Calculated properties

## SnGeTe2 [Pmc21], sheet, 1 layer
PET-OMat-S (machine-learned potential) results
remark: doubtful: it includes the strain energy of another functional's geometry
formation energy: -0.12 eV/atom